## pyrite-type copper ditelluride, (210) surface plane, 2 Te termination above Cu and, on the other side, Cu termination above 2 Te
DFT-r2SCAN results
mean surface energy γ: 0.35 J m⁻²
mean direction-averaged surface stress (tensile positive): 0.7 N/m